First-principles data

orthorhombic intermetallic Fe2CoPt (No. 71) was studied in GGA-PBE, where its average volume per atom equals 12.8 A^3/atom.
monoclinic cadmium mercury zinc sulfide (Cd2HgZn5S8) (No. 6) was studied in Stillinger-Weber (force field), where its average volume per atom equals 21.6 A^3/atom.